Task: estimate the r²SCAN result for a sheet of VMoSe2Te2 (remark: doubtful).
Answer: work function Φ 4.98 eV

Q: What does PBE give for a sheet of TaMoS2Se2 (+2% biaxial strain in its plane)?
A: The work function Φ is 5.65 eV.

Task: estimate the AM05 result for a sheet of Ga2SeTe2 (remark: doubtful).
Answer: work function Φ 5.34 eV

Task: estimate the PBEsol result for a sheet of SnTeSe.
Answer: work function Φ 5.16 eV